First-principles data

According to PBEsol on HSE06 geometries, a complex of aluminum-site titanium and nitrogen-site carbon (Ti$_{Al}$–C$_{N}$) in 2H-aluminium nitride (charge -1, spin 1/2, about Cs symmetry, nucleus: Al with 4 N at 1.85 to 1.90 Å, 3.14 Å from the atom with the most spin, mean of 2 alike) (remark: the sign means little, as η is near 1) has an e²qQ/h of ²⁷Al of 2.69 MHz.
According to PBEsol on HSE06 geometries, a complex of aluminum-site hafnium and aluminum-site hafnium (Hf$_{Al}$–Hf$_{Al}$) in corundum (aluminum(III) oxide) (charge -1, spin 1/2, about Ci symmetry, nucleus: Al with 6 O at 1.83 to 1.99 Å, 3.23 Å from the atom with the most spin, mean of 2 alike) has an e²qQ/h of ²⁷Al of -3.98 MHz and an atomic spin population (Voronoi partitioning) of 0.008 electrons.